| formula | case | theory | remark | result |
|---|---|---|---|---|
| amorphous Si3N4 with 4.3 NH2 and 4.3 NH per nm² | reaction [C2H4S2]H* + Ru(EtCp)2 → [C2H4S2]Ru(EtCp)* + EtCpH (Ru(EtCp)2 = bis(ethylcyclopentadienyl)ruthenium) at a full inhibitor layer of 1,2-ethanedithiol (bound by ethanedithiol + NH2* → C2H5S2* + NH3; 3.4 per nm²), less one molecule per cell,, 1.16 nm² cell, gas at 10 Pa | transition-state theory on rev-vdW-DF2//r2SCAN+rVV10 | not checked against measurements; a lower path may exist; its edge-sharing tetrahedra may be unusually reactive; one patch of a glass that a learned potential made; the reference layer relaxed to a lower form; the slab has a lower form; with estimated vibrations | Arrhenius Ea of the reaction from the adsorbed state at 250 °C 1.53 eV; log10 of the forward rate constant from the adsorbed state (s⁻¹) at 250 °C -0.9; common logarithm of the rate coefficient for the reverse process (per second) at 250 °C 4.0; log10 of the gross forward rate per site in s⁻¹ at 250 °C, not corrected for the reverse reaction -8.5 |
| TiN (100), bare | reaction C2F3O2* + H2 → CF3COOH + H* at a full inhibitor layer of CF3COOH (bound by CF3COOH → C2O2F3* + ½ H2; 5.6 per nm²), in-plane cell area 1.78 nm², pressure of the gas 10 Pa | transition-state theory on rev-vdW-DF2//r2SCAN+rVV10 | r2SCAN+rVV10 missed its lab check on layers' densities and losses; a higher saddle may lie on the way | Arrhenius Ea of the reaction from the adsorbed state at 250 °C 1.68 eV; log10 of the forward rate constant from the adsorbed state (s⁻¹) at 250 °C -7.3; common logarithm of the rate coefficient for the reverse process (per second) at 250 °C 12.6; log10 of the reactive sticking probability at 250 °C -22.1 |
| bare Pt(111) slab | reaction [C4H7O]* + MoO2Cl2 → Cl* + [C4H7O]MoO2Cl* at a full inhibitor layer of butanal (bound by butanal → C4H7O* + ½ H2; 5.4 per nm²), less one molecule per cell,, in-plane cell area 1.67 nm², pressure of the gas 10 Pa | transition-state theory on optB88-vdW//r2SCAN+rVV10 | not checked against measurements; from a constrained structure, not a true saddle; the reference layer relaxed to a lower form; the top may be a constrained point on the way into the layer; with estimated vibrations | Arrhenius Ea of the reaction from the adsorbed state at 400 °C 0.52 eV; log10 of the forward rate constant from the adsorbed state (s⁻¹) at 400 °C 9.3; log10 of the gross forward rate per site in s⁻¹ at 400 °C, not corrected for the reverse reaction -1.6 |
| Ru(EtCp)(dmpd)-exposed amorphous Al2O3 (7.2 OH·nm⁻²) carrying O-Ru(EtCp)* from reaction with O-H*, with Hdmpd released | reaction Ru(EtCp)* + H2 → RuH(EtCp)* + H* (with that H on an atom that held the fragment), in-plane cell area 1.11 nm², pressure of the gas 10 Pa | transition-state theory on HSE06-D3(BJ)//r2SCAN+rVV10 | not checked against measurements; a bond of the adsorbed molecule is much longer than in the gas; one patch of a glass that a learned potential made; the slab has a lower form | Arrhenius Ea of the reaction from the adsorbed state at 250 °C 0.84 eV; log10 of the forward rate constant from the adsorbed state (s⁻¹) at 250 °C 5.0; log10 of the gross forward rate per site in s⁻¹ at 250 °C, not corrected for the reverse reaction -4.6 |
| amorphous HfO2 with 6.7 OH per nm² | reaction O-H* + Hf(NO3)4 → O-Hf(NO3)3* + HNO3 at a full inhibitor layer of acetic acid (bound by AcOH + OH* → C2H3O2* + H2O; 6.7 per nm²), less one molecule per cell,, 1.19 nm² cell, gas at 10 Pa | transition-state theory on optB88-vdW//r2SCAN+rVV10 | not checked against measurements; a surface atom is drawn up, over an unknown barrier; from a constrained structure, not a true saddle; one patch of a glass that a learned potential made; with estimated vibrations | Arrhenius Ea of the reaction from the adsorbed state at 250 °C 1.10 eV; log10 of the forward rate constant from the adsorbed state (s⁻¹) at 250 °C 2.6; common logarithm of the rate coefficient for the reverse process (per second) at 250 °C 8.7; log10 of the reactive sticking probability at 250 °C -3.2 |
| bare Cu(111) | reaction Si(OH)(OtBu)3 → C12H27O4Si* + H* (by O-H scission; Si(OH)(OtBu)3 = tris(tert-butoxy)(hydroxy)silane) at a full inhibitor layer of butanethiol (bound by BuSH → C4H9S* + ½ H2; 6.1 per nm²), 1.48 nm² cell, gas at 10 Pa | transition-state theory on optB88-vdW//r2SCAN+rVV10 | not checked against measurements; a structure isn't fully relaxed; a surface atom is drawn up, over an unknown barrier; an inhibitor lifts off the surface, over an unknown barrier; from a constrained structure, not a true saddle; includes a rearrangement of the surface; with estimated vibrations | Arrhenius Ea of the reaction from the adsorbed state at 250 °C 3.79 eV; log10 of the forward rate constant from the adsorbed state (s⁻¹) at 250 °C -22.4; log10 of the reactive sticking probability at 250 °C -35.3 |
| bare W(110) slab | reaction TaCl5 → TaCl4* + Cl* at a full inhibitor layer of aniline (bound by aniline → C6H6N* + ½ H2; 2.7 per nm²), less one molecule per cell,, in-plane cell area 1.48 nm², pressure of the gas 10 Pa | transition-state theory on optB88-vdW//r2SCAN+rVV10 | not checked against measurements; with estimated vibrations | Arrhenius Ea of the reaction from the adsorbed state at 400 °C 0.66 eV; log10 of the forward rate constant from the adsorbed state (s⁻¹) at 400 °C 8.3; common logarithm of the rate coefficient for the reverse process (per second) at 400 °C 13.0; log10 of the gross forward rate per site in s⁻¹ at 400 °C, not corrected for the reverse reaction 4.0 |
| amorphous MoO3 with 4.1 OH per nm² (a model of molybdenum's native oxide) | reaction C4H9S* + H2 → BuSH + H* at a full inhibitor layer of butanethiol (bound by BuSH + OH* → C4H9S* + H2O; 4.1 per nm²), 1.46 nm² cell, gas at 10 Pa | transition-state theory on optB88-vdW//r2SCAN+rVV10 | r2SCAN+rVV10 missed its lab check on layers' densities and losses; a lower path may exist; one patch of a glass that a learned potential made | Arrhenius Ea of the reaction from the adsorbed state at 250 °C 1.40 eV; log10 of the forward rate constant from the adsorbed state (s⁻¹) at 250 °C -3.1; common logarithm of the rate coefficient for the reverse process (per second) at 250 °C 10.7; log10 of the reactive sticking probability at 250 °C -15.7 |
| model SiOCH: methylated a-SiO2, 2.8 Si-CH3 nm⁻², 1.4 OH nm⁻² | reaction O-H* + Ru(acac)2(CO)2 → O-Ru(acac)(CO)2* + Hacac (Ru(acac)2(CO)2 = bis(acetylacetonato)dicarbonylruthenium) at a full inhibitor layer of acetic acid (bound by AcOH + OH* → C2H3O2* + H2O; 0.7 per nm²), in-plane cell area 1.45 nm², pressure of the gas 10 Pa | transition-state theory on ωB97M-V//r2SCAN+rVV10 | not checked against measurements; crowded by its periodic images; from a constrained structure, not a true saddle; one patch of a glass that a learned potential made; the slab may have a lower form; the top may be a constrained point on the way into the layer; with estimated vibrations | Arrhenius Ea of the reaction from the adsorbed state at 250 °C 1.88 eV; log10 of the forward rate constant from the adsorbed state (s⁻¹) at 250 °C -6.5 |
| Co native oxide surface model: wurtzite CoO(0001), 5.7 OH/nm², all bridging | reaction O-H* + Hf(NMe2)4 → O-Hf(NMe2)3* + HNMe2 (Hf(NMe2)4 = tetrakis(dimethylamido)hafnium) at a full inhibitor layer of 3-hexyne (bound by hexyne + H* → C6H11*; 2.8 per nm²), less one molecule per cell,, in-plane cell area 1.40 nm², pressure of the gas 10 Pa | transition-state theory on rev-vdW-DF2//r2SCAN+rVV10 | not checked against measurements; from a constrained structure, not a true saddle; the top may be a constrained point on the way into the layer; this method nearly closes the oxide's gap; with estimated vibrations | Arrhenius Ea of the reaction from the adsorbed state at 250 °C 0.79 eV; log10 of the forward rate constant from the adsorbed state (s⁻¹) at 250 °C 4.4; common logarithm of the rate coefficient for the reverse process (per second) at 250 °C 0.2; log10 of the reactive sticking probability at 250 °C -8.1 |
| hydroxylated rutile-type SnO2(110) with 4.7 μ1-OH and 4.7 μ2-OH per nm² | reaction O-H* + MoCl5 → O-MoCl4* + HCl, in-plane cell area 1.29 nm², pressure of the gas 10 Pa | transition-state theory on optB88-vdW//r2SCAN+rVV10 | r2SCAN+rVV10 missed its lab check on sticking probabilities; includes a surface proton's move; other bonds change too; sensitive to the slab's thickness; the saddle may be that of another motion | Arrhenius Ea of the reaction from the adsorbed state at 250 °C 0.69 eV; log10 of the forward rate constant from the adsorbed state (s⁻¹) at 250 °C 6.6 |
| bare Ru(0001) | reaction Al(iBu)3 → C12H26Al* + H* (by C-H scission; Al(iBu)3 = triisobutylaluminium) at a full inhibitor layer of butanethiol (bound by BuSH → C4H9S* + ½ H2; 5.7 per nm²), less one molecule per cell,, 1.57 nm² cell, gas at 10 Pa | transition-state theory on r2SCAN+rVV10 | not checked against measurements; an unconfirmed saddle; with estimated vibrations | Arrhenius Ea of the reaction from the adsorbed state at 250 °C 0.64 eV; log10 of the pre-exponential factor for the reaction from the adsorbed state in s⁻¹ at 250 °C 13.0; log10 of the forward rate constant from the adsorbed state (s⁻¹) at 250 °C 6.8; common logarithm of the rate coefficient for the reverse process (per second) at 250 °C 10.9; log10 of the reactive sticking probability at 250 °C -6.1 |
| bare (001) surface of tetragonal β-Mo2N-type W2N | reaction HfCl4 → HfCl3* + Cl* at a full inhibitor layer of (dimethylamino)trimethylsilane (bound by SiMe3(NMe2) → SiC5H14N* + ½ H2; 2.0 per nm²), less one molecule per cell,, in-plane cell area 1.46 nm², pressure of the gas 10 Pa | transition-state theory on rev-vdW-DF2//r2SCAN+rVV10 | not checked against measurements; its electronic state is in doubt; the slab has a lower form; with estimated vibrations | Arrhenius Ea of the reaction from the adsorbed state at 250 °C 0.40 eV; log10 of the forward rate constant from the adsorbed state (s⁻¹) at 250 °C 9.3; common logarithm of the rate coefficient for the reverse process (per second) at 250 °C 11.6; log10 of the gross forward rate per site in s⁻¹ at 250 °C, not corrected for the reverse reaction 4.1 |
| Si(110), with one H on each top Si atom | reaction Si-H* + RuCp2 → Si-Ru(C5H5)* + CpH (RuCp2 = bis(cyclopentadienyl)ruthenium), 1.25 nm² cell, gas at 10 Pa | transition-state theory on HSE06-D3(BJ)//r2SCAN+rVV10 | r2SCAN+rVV10 missed its lab check on sticking probabilities | Arrhenius Ea of the reaction from the adsorbed state at 250 °C 2.47 eV; log10 of the forward rate constant from the adsorbed state (s⁻¹) at 250 °C -10.6; common logarithm of the rate coefficient for the reverse process (per second) at 250 °C 10.3; log10 of the reactive sticking probability at 250 °C -22.6 |
| Co(0001), with a full layer of H in fcc hollows | reaction Ru(tmm)(CO)3 → C7H5O3Ru* + H* (by C-H scission; Ru(tmm)(CO)3 = tricarbonyl(trimethylenemethane)ruthenium), 0.84 nm² cell, gas at 10 Pa | transition-state theory on r2SCAN+rVV10 | this method missed its lab check on sticking probabilities; another reaction may be faster; with estimated vibrations | Arrhenius Ea of the reaction from the adsorbed state at 250 °C 2.16 eV; log10 of the pre-exponential factor for the reaction from the adsorbed state in s⁻¹ at 250 °C 11.1; log10 of the forward rate constant from the adsorbed state (s⁻¹) at 250 °C -9.7; common logarithm of the rate coefficient for the reverse process (per second) at 250 °C 8.7; log10 of the reactive sticking probability at 250 °C -22.6 |